Simulation summary

Crystal	Theory	Work of separation [J/m²]	Shortest distance across [Å]	Contact potential [eV]
tetragonal TaAs(101)/cubic Au(111) interface, coincidence cell 2	r2SCAN+rVV10	2.27	2.47	-0.621